First-principles data

r²SCAN predicts that the (10-11) surface of La2Pd17 (space group R-3m) has a surface formation energy of 1.4 J m-2.
r²SCAN predicts that a NiAgO3(130) slab (space group Cmmm) has a surface formation energy of 1.4 J m-2.
r²SCAN gives the (1-10) surface of Ni13Pt2 (space group P-1) a surface formation energy of 2.0 J m-2.
r²SCAN predicts that a FeMn3Te6(10-10) slab (space group P-31c) (remark: perhaps lowered by a distortion) has a surface formation energy of 0.3 J m-2.
r²SCAN gives the (113) surface of TiMoAl6 (space group P4/mmm) a surface formation energy of 1.8 J m-2.
r²SCAN gives a Fe9Si(113) slab (space group P4/mmm) a surface formation energy of 2.5 J m-2.
r²SCAN gives the (100) surface of Mn4Pd (space group I4/m) a surface formation energy of 1.7 J m-2.
r²SCAN gives a BeFe5B2(310) slab (space group I4/mcm) a surface formation energy of 2.9 J m-2.
r²SCAN predicts that a CuNiFe2Y2Er2C4(001) slab (space group P-4m2) has a surface formation energy of 2.1 J m-2.
r²SCAN gives a Co4ThLaB4(031) slab (space group Cmmm) (no spin) a surface formation energy of 2.1 J m-2.
GGA-PBEsol predicts that a Cr2GeC MAX phase(10-10) slab (space group P63/mmc) has a surface formation energy of 1.8 J m-2.
r2SCAN+U gives a Ni6HgO7(01-15) slab (space group P-3m1) (remark: may be polar) a surface formation energy of 1.1 J m-2.
r²SCAN gives the (10-11) surface of Nb2MnFe3 (space group P63/mmc) a surface formation energy of 2.6 J m-2.
r²SCAN predicts that a R-Nb2O5(100) slab has a surface formation energy of 0.8 J m-2.
r²SCAN predicts that a Fe4Cu3BiO12(211) slab (space group Im-3) has a surface formation energy of 1.1 J m-2.
GGA-PBEsol predicts that the (114) surface of NaCa3Mn8Si8 (space group P4/mmm) has a surface formation energy of 1.5 J m-2.
r²SCAN predicts that the (0001) surface of YAlB4 (space group P6/mmm) has a surface formation energy of 2.3 J m-2.
r²SCAN predicts that an Ir2P(110) slab (space group Fm-3m) has a surface formation energy of 2.1 J m-2.
r²SCAN gives the (001) surface of SrSi2 (space group Pnma) a surface formation energy of 0.5 J m-2.
r²SCAN gives a GeS2(221) slab (space group Cmcm) (remark: perhaps lowered by a distortion) a surface formation energy of 0.1 J m-2.
r2SCAN+rVV10 predicts that a GaLiO2(112) slab (space group I-42d) has a surface formation energy of 1.8 J m-2.
r2SCAN+rVV10 predicts that a Ru2OBr2Cl4(20-1) slab (space group C2/m) has a surface formation energy of 0.2 J m-2.
r2SCAN+rVV10 gives a BiPbBa3Cs(010) slab (space group Pmc21) a surface formation energy of 0.4 J m-2.
r²SCAN predicts that the (0001) surface of Mg2Mn3O8 (space group R-3m) (remark: may be polar) has a surface formation energy of 1.6 J m-2.